Simulation summary

optB88-vdW predicts that orthorhombic H$_{2}$NaRb (Amm2) (remark: doubtful: the cell isn't fully relaxed) has an energy of mixing from NaH and RbH in the P63/mmc structure of 35.13 meV/atom.